CuAu-type InGaP2 by PBE+D3(BJ) -> theoretical energy band gap 0.9 eV [measured: InGaP2 (phase not stated): band gap = 1.83 eV (p-type)]
KLiTa2O6 in C2, +2% biaxial strain in the (010) plane, other dimensions held by SevenNet-0 (machine-learned potential) -> strain energy 5.319 meV/atom, average in-plane normal stress (+ tensile, − compressive) 2.869 GPa
WS3 in P-421m by PET-OMat-S (machine-learned potential) (remark: doubtful: it includes the strain energy of another functional's geometry) -> ΔEf -0.2 eV per atom
Ge4SSe3 in P4/mmm by DFT (PBEsol) -> second-order elastic constant C44 32.65 GPa, isotropic Poisson ratio (VRH) 0.202, longitudinal wave speed cL in a polycrystal 4.937 km/s, S-wave velocity of the polycrystalline material 3.015 km/s, Debye characteristic temperature from elastic data 359.8 K
SnGe3 in Cm by SevenNet-l3i5 (machine-learned potential) -> average volume per atom 27 Å^3/atom
AlCoRuNb in P4mm, -2.4% (001) biaxial strain by SevenNet-0 (machine-learned potential) (remark: doubtful: it relaxed to a cell whose proportions differ from the given one's by over 8%) -> strain energy 6.043 meV/atom, average in-plane normal stress (+ tensile, − compressive) -2.887 GPa
Hg2SnSeTe2 in P-3m1 by PET-OMat-S (machine-learned potential) (remark: without LO-TO splitting) -> ω_max(Γ) 121 cm-1
CuAu-ordered Ga2PAs in P-4m2, -0.8% (001) biaxial strain by DFT (PBE) -> average volume per atom 22 Å^3/atom